compound & system & method & remark & result \\
\hline
amorphous InZnO_x (In/Zn = 5/1) & O atom (bonded to 1 In and 2 Zn at 1.91 to 2.07 Å), defect-free, melt-quenched sample 3 & r2SCAN with semicore states & such values missed their lab check; a learned potential made the glass & quadrupole coupling C_Q of ¹⁷O 4.40 MHz \\
amorphous InGaO_x (In/Ga = 2/1) & O atom (bonded to 4 In at 2.07 to 2.44 Å), defect-free, melt-quenched sample 8 & LAK on r2SCAN geometries & such values missed their lab check; a learned potential made the glass & quadrupole coupling C_Q of ¹⁷O -0.75 MHz \\
amorphous GaZnO_x (Ga/Zn = 1/2) & O atom (bonded to 2 Ga; to 2 Ga and 1 Zn without the defect; 2.27 Å from the defect) at an O vacancy (charge +2; the missing O was bonded to 1 Ga and 2 Zn; nearest metals Ga at 1.9 Å, Zn at 2.6 Å, Zn at 3.0 Å, Ga at 3.0 Å and Zn at 3.6 Å) & r2SCAN & such values missed their lab check; a learned potential made the glass & quadrupole coupling C_Q of ¹⁷O -6.63 MHz; field-gradient asymmetry η 0.36 \\
In-Ga-Zn oxide (amorphous, 4:1:1 metal atomic ratio) & O atom (bonded to 2 In, 1 Ga and 1 Zn; 3.40 Å from the defect) at an O vacancy holding one H (charge +1; as H on metal; the missing O was bonded to 2 In, 1 Ga and 1 Zn; nearest metals Ga at 1.6 Å, Zn at 2.1 Å, In at 2.4 Å, In at 2.5 Å and Ga at 3.2 Å) & HSE06 on r2SCAN geometries & such values missed their lab check; a learned potential made the glass & quadrupole coupling C_Q of ¹⁷O 1.60 MHz \\
amorphous InZnO_x (In/Zn = 2/1) & O atom (bonded to 4 In; 3.53 Å from the defect) at an O vacancy holding one H (charge -1; as H on metal; the missing O was bonded to 4 In; nearest metals In at 1.7 Å, In at 2.4 Å, In at 2.5 Å, In at 2.5 Å and Zn at 2.8 Å) & LAK on r2SCAN geometries & such values missed their lab check; a learned potential made the glass; it may ionize in a larger cell; metals trap two of the electrons, and in HSE06 such forms are almost never as stable as charge +1; includes a lasting rearrangement of the glass; the sign means little, as η is near 1 & quadrupole coupling C_Q of ¹⁷O -2.38 MHz \\
In-Ga-Zn oxide (amorphous, 2:1:2 metal atomic ratio) & O atom (bonded to 1 In and 2 Ga; 2.69 Å from the defect) at interstitial H (charge +1; as a hydroxyl; nearest metals Zn at 2.4 Å, Zn at 2.4 Å, In at 2.5 Å, In at 2.6 Å and Ga at 2.7 Å) & LAK on r2SCAN geometries & such values missed their lab check; a learned potential made the glass & quadrupole coupling C_Q of ¹⁷O 4.46 MHz \\
amorphous In-Ga oxide (In:Ga = 1:5) & O atom (bonded to 3 Ga; 2.70 Å from the defect) at an O vacancy with one H 3.2 Å away (charge -1; as H on metal; the missing O was bonded to 3 Ga; the metals nearest to the vacant site are Ga at 1.6 Å, In at 1.8 Å, Ga at 2.1 Å, Ga at 3.1 Å and Ga at 3.4 Å) & LAK on r2SCAN geometries & such values missed their lab check; a learned potential made the glass; metals trap two of the electrons, and in HSE06 such forms are almost never as stable as charge +1 & quadrupole coupling C_Q of ¹⁷O 4.34 MHz \\
amorphous Ga-Zn oxide (Ga:Zn = 5:1) & O atom (bonded to 2 Ga and 2 Zn; to 2 Ga and 1 Zn without the defect; 2.91 Å from the defect) at interstitial H (charge -1; as H on metal; nearest metals Ga at 1.7 Å, Zn at 1.7 Å, Ga at 3.0 Å, Ga at 3.1 Å and Ga at 3.2 Å) & HSE06 on r2SCAN geometries & such values missed their lab check; a learned potential made the glass; usually not the lowest form at this charge; includes a lasting rearrangement of the glass & quadrupole coupling C_Q of ¹⁷O -3.98 MHz \\
a-InGaZnO$_4$ (cooling rate 3 K/ps) & O atom (bonded to 1 In and 3 Zn; 3.78 Å from the defect) at interstitial H (charge -1; as a hydroxyl; nearest metals Ga at 2.3 Å, Zn at 2.4 Å, Zn at 2.5 Å, Zn at 2.6 Å and In at 2.6 Å) & LAK on r2SCAN geometries & such values missed their lab check; a learned potential made the glass; it may ionize in a larger cell; metals trap two of the electrons, and in HSE06 such forms are almost never as stable as charge +1 & quadrupole coupling C_Q of ¹⁷O 2.17 MHz \\
amorphous GaZnO_x (Ga/Zn = 1/5) & O atom (bonded to 1 Ga and 3 Zn; 3.15 Å from the defect) at an O vacancy with one H 2.5 Å away (charge -1; as H on metal; the missing O was bonded to 1 Ga and 3 Zn; the metals nearest to the vacant site are Ga at 1.6 Å, Zn at 1.6 Å, Zn at 1.7 Å, Zn at 2.5 Å and Ga at 3.2 Å) & HSE06 on r2SCAN geometries & such values missed their lab check; a learned potential made the glass; metals trap two of the electrons, and in HSE06 such forms are almost never as stable as charge +1 & quadrupole coupling C_Q of ¹⁷O 3.74 MHz \\
amorphous InZnO_x (In/Zn = 1/2) & O atom (bonded to 2 In and 2 Zn at 1.97 to 2.22 Å), defect-free, melt-quenched sample 4 & r2SCAN with semicore states & such values missed their lab check; a learned potential made the glass & quadrupole coupling C_Q of ¹⁷O -1.20 MHz \\
In-Ga-Zn oxide (amorphous, 3:2:1 metal atomic ratio) & O atom (bonded to 3 In; 3.20 Å from the defect) at an O vacancy (charge 0; the missing O was bonded to 2 In and 2 Ga; nearest metals Ga at 1.7 Å, Ga at 1.8 Å, In at 2.0 Å, In at 2.4 Å and In at 3.5 Å) & HSE06 on r2SCAN geometries & such values missed their lab check; a learned potential made the glass; includes a lasting rearrangement of the glass & quadrupole coupling C_Q of ¹⁷O 6.46 MHz \\
amorphous GaZnO_x (Ga/Zn = 2/1) & O atom (bonded to 2 Ga and 2 Zn; to 1 Ga and 2 Zn without the defect; 2.75 Å from the defect) at interstitial H (charge -1; as H on metal; nearest metals Ga at 1.6 Å, Zn at 2.5 Å, Zn at 3.0 Å, Zn at 3.1 Å and Zn at 3.2 Å) & LAK on r2SCAN geometries & such values missed their lab check; a learned potential made the glass; usually not the lowest form at this charge; the sign means little, as η is near 1 & quadrupole coupling C_Q of ¹⁷O -2.13 MHz \\
In-Ga-Zn oxide (amorphous, 1:4:1 metal atomic ratio) & O atom (bonded to 2 Ga and 1 Zn; 3.80 Å from the defect) at interstitial H (charge -1; as a hydroxyl; nearest metals Zn at 2.4 Å, Ga at 2.5 Å, In at 2.6 Å, Zn at 2.7 Å and Zn at 2.7 Å) & r2SCAN & such values missed their lab check; a learned potential made the glass; it may ionize in a larger cell; metals trap two of the electrons, and in HSE06 such forms are almost never as stable as charge +1 & quadrupole coupling C_Q of ¹⁷O 4.49 MHz; field-gradient asymmetry η 0.63 \\
In-Ga-Zn oxide (amorphous, 2:3:1 metal atomic ratio) & O atom (bonded to 1 In and 2 Ga; 3.75 Å from the defect) at an O vacancy holding two H (charge +2; as one H on metal and a hydroxyl; the missing O was bonded to 2 In and 1 Ga; nearest metals Ga at 1.8 Å, In at 2.1 Å, In at 2.5 Å, Ga at 2.9 Å and Zn at 3.1 Å) & HSE06 on r2SCAN geometries & such values missed their lab check; a learned potential made the glass & quadrupole coupling C_Q of ¹⁷O 4.71 MHz \\
amorphous GaZnO_x (Ga/Zn = 1/1) & O atom (bonded to 2 Ga and 2 Zn; 3.46 Å from the defect) at an O vacancy holding one H (charge -1; as H on metal; the missing O was bonded to 2 Ga and 2 Zn; nearest metals Ga at 1.7 Å, Zn at 2.1 Å, Ga at 2.3 Å, Zn at 2.4 Å and Zn at 2.8 Å) & LAK on r2SCAN geometries & such values missed their lab check; a learned potential made the glass; it may ionize in a larger cell; metals trap two of the electrons & quadrupole coupling C_Q of ¹⁷O -2.96 MHz \\
amorphous InZnO_x (In/Zn = 1/1) & O atom (bonded to 1 In and 3 Zn at 1.98 to 2.24 Å), defect-free, melt-quenched sample 7 & LAK on r2SCAN geometries & such values missed their lab check; a learned potential made the glass; the sign means little, as η is near 1 & quadrupole coupling C_Q of ¹⁷O 2.52 MHz \\
amorphous In-Ga-Zn oxide (In:Ga:Zn = 3:1:1) & O atom (bonded to 2 In and 2 Ga; 2.57 Å from the defect) at interstitial H (charge +1; as a hydroxyl; nearest metals Ga at 2.4 Å, In at 2.6 Å, Ga at 2.6 Å, In at 2.9 Å and In at 2.9 Å) & HSE06 on r2SCAN geometries & such values missed their lab check; a learned potential made the glass & quadrupole coupling C_Q of ¹⁷O 2.20 MHz \\
In-Ga-Zn oxide (amorphous, 1:3:6 metal atomic ratio) & O atom (bonded to 2 In and 2 Zn; 2.69 Å from the defect) at an O vacancy holding one H (charge +1; as H on metal; the missing O was bonded to 3 In and 1 Zn; nearest metals In at 2.2 Å, In at 2.5 Å, Zn at 2.5 Å, In at 2.5 Å and In at 3.0 Å) & HSE06 on r2SCAN geometries & such values missed their lab check; a learned potential made the glass & quadrupole coupling C_Q of ¹⁷O -1.82 MHz \\
amorphous InGaO_x (In/Ga = 1/1) & O atom (bonded to 2 In and 2 Ga; 2.75 Å from the defect) at an O vacancy holding two H (charge +2; as one H on metal and a hydroxyl; the missing O was bonded to 2 In and 1 Ga; nearest metals Ga at 1.8 Å, In at 2.3 Å, In at 2.9 Å, In at 3.7 Å and Ga at 3.7 Å) & LAK on r2SCAN geometries & such values missed their lab check; a learned potential made the glass & quadrupole coupling C_Q of ¹⁷O -2.93 MHz \\
amorphous In-Ga-Zn oxide (In:Ga:Zn = 1:2:1) & O atom (bonded to 1 In, 1 Ga and 2 Zn; 2.63 Å from the defect) at an O vacancy (charge 0; the missing O was bonded to 2 In and 1 Ga; nearest metals Zn at 1.5 Å, Ga at 1.8 Å, In at 2.2 Å, In at 2.4 Å and In at 3.7 Å) & r2SCAN & such values missed their lab check; a learned potential made the glass & quadrupole coupling C_Q of ¹⁷O -4.81 MHz; field-gradient asymmetry η 0.61 \\
In-Ga-Zn oxide (amorphous, 2:1:3 metal atomic ratio) & O atom (bonded to 3 In and 1 Zn; 3.04 Å from the defect) at an O vacancy holding two H (charge 0; as two H on metals; the missing O was bonded to 2 In and 2 Zn; nearest metals In at 2.2 Å, In at 2.2 Å, Zn at 2.4 Å, Zn at 3.1 Å and Zn at 3.1 Å) & r2SCAN & such values missed their lab check; a learned potential made the glass & quadrupole coupling C_Q of ¹⁷O 2.19 MHz; field-gradient asymmetry η 0.61 \\
amorphous In-Ga oxide (In:Ga = 1:2) & O atom (neighbours Ga at 1.84 Å (which has 4 O), Ga at 1.90 Å (4 O), Ga at 1.93 Å (4 O); 3.87 Å from the defect) at an O vacancy (charge +2; the missing O was bonded to 2 In and 1 Ga; nearest metals Ga at 2.2 Å, In at 2.5 Å, Ga at 2.5 Å, In at 2.9 Å and In at 3.5 Å) & HSE06 on r2SCAN geometries & such values missed their lab check; a learned potential made the glass & quadrupole coupling C_Q of ¹⁷O 6.21 MHz; field-gradient asymmetry η 0.26 \\
amorphous In-Zn oxide (In:Zn = 1:5) & O atom (bonded to 4 Zn at 1.91 to 2.09 Å), defect-free, quenched sample 3 & LAK on r2SCAN geometries & such values missed their lab check; a learned potential made the glass & quadrupole coupling C_Q of ¹⁷O 2.56 MHz \\